First-principles data

MgRu2Si (Fm-3m) by r2SCAN => Ru 4d orbital occupancy per atom 7.7, mean energy of the filled ruthenium 4d states measured from the Fermi level -2.11 eV, Si 3p orbital occupancy per atom 2.9, mean energy of the filled silicon 3p states measured from the Fermi level -4.13 eV
Y$_{5}$SiS$_{5}$ (C2/m) by r2SCAN => Y 4d orbital occupancy per atom 1.9, Si 3p orbital occupancy per atom 3.3, mean energy of the filled silicon 3p states measured from the Fermi level -1.93 eV, S 3p orbital occupancy per atom 4.7, mean energy of the filled sulfur 3p states measured from the Fermi level -4.27 eV
C16H15BrCl3NO2 (P-1) by r2SCAN+rVV10 => C 2p orbital occupancy per atom 2.7, centroid of the occupied C 2p PDOS (E$_{VBM}$ = 0) -5.32 eV, H 1s orbital occupancy per atom 0.6, centroid of the occupied H 1s PDOS (E$_{VBM}$ = 0) -6.10 eV, O 2p orbital occupancy per atom 4.7, centroid of the occupied O 2p PDOS (E$_{VBM}$ = 0) -4.19 eV
C9H23N3Si (P-1) by r2SCAN+rVV10 => C 2p orbital occupancy per atom 3.2, centroid of the occupied C 2p PDOS (E$_{VBM}$ = 0) -5.15 eV